We ran EAM (force field) on TaMo₇ in Cmmm (remark: without LO-TO splitting) and found that its highest zone-center phonon is 277 cm-1.

When InGa₄Sb₅ in I4̄m2 is calculated with SevenNet-l3i5 (machine-learned potential) (remark: without LO-TO splitting), the highest zone-center phonon is 181 cm-1.

When Hf2InGa in P4/mmm is calculated with PET-OMat-S (machine-learned potential) (remark: without LO-TO splitting), the highest zone-center phonon is 201 cm-1.

When SO₃ in P2₁/c (sheared by +3% between the [001] and [010] axes) is calculated with HSE06+D3(BJ) (remark: without LO-TO splitting), the highest zone-center phonon is 1564 cm-1.

We ran r²SCAN on Li₄HfS₄ in I4̄2m (remark: without LO-TO splitting) and found that its highest zone-center phonon is 449 cm-1.

When Ca₂SnO₄ in Pbam ((001) biaxial strain, ε = +1.5%) is calculated with PET-MAD-S 1.6 (machine-learned potential) (remark: without LO-TO splitting), the highest zone-center phonon is 593 cm-1.

We ran optPBE-vdW on TiAlSe in P4/nmm (remark: without LO-TO splitting) and found that its highest zone-center phonon is 403 cm-1.

When Zn₂SiO₄ in I4̄2m is calculated with GGA-PBEsol (remark: without LO-TO splitting), the highest zone-center phonon is 887 cm-1.

We ran GGA-PBEsol on InAl₂B₂N₅ in Imm2 (remark: without LO-TO splitting) and found that its highest zone-center phonon is 933 cm-1.

When Sn₂TiS₂Se₄ in P3m1 is calculated with rVV10 (remark: without LO-TO splitting), the highest zone-center phonon is 305 cm-1.

We ran HSE12s on CoAl2 in Cmcm (remark: without LO-TO splitting) and found that its highest zone-center phonon is 487 cm-1.

We ran GGA-PBEsol on Zr₂CSb in P6₃/mmc (remark: without LO-TO splitting) and found that its highest zone-center phonon is 554 cm-1.